r2SCAN predicts that the (015) surface of Ni2RhIr2 (space group Immm) has a work function of 5.18 eV. r2SCAN predicts that Cs₂AuPO₄ (space group No. 12) has a mass per unit volume of 5.13 g/cm^3, a decomposition energy (negative if stable) of 6 meV atom⁻¹ and a cohesive energy (E_coh) of 4.41 eV atom⁻¹.